Calculations on the (100) face of ordered Si0.5Ge0.5 in Pmma (5.9 Å film, hydrogen-capped) with HSEsol yield an E_vac − E_CBM of 2.99 eV.
With PBEsol+D3(BJ), we obtain for the (100) face of AgAuTe in Cmcm (6.6 Å film) an E_vac − E_CBM of 3.98 eV.
Calculations on the (010) face of Si3GeSn2 in Imm2 (8.3 Å film, hydrogen-capped) with HSE06@PBE yield an E_vac − E_CBM of 3.41 eV.
Calculations on the (11-20) face of NaYbS2 in R-3m (7.7 Å film) with PBEsol (remark: 4f levels left out) yield an E_vac − E_CBM of 2.59 eV.
Calculations on the (11-20) face of ordered NaLiTe0.5Se0.5 in R3m (7.1 Å film) with PBEsol+D3(BJ) yield an E_vac − E_CBM of 2.42 eV.
With r2SCAN, we obtain for Fe on the Mo site (Fe_Mo) in a sheet of MoSe2 (25% Fe) an E_vac − E_CBM of 5.00 eV.
When Ga2O3 (β) is measured, the electron affinity is 4 eV (bulk). With PBEsol, we obtain for the (0001) face of alpha-Ga2O3 (4.5 Å film) an E_vac − E_CBM of 3.81 eV.
With HSE06@PBE, we obtain for the (010) face of Al2GeSiO7 in Cm (7.9 Å film) an E_vac − E_CBM of 4.04 eV.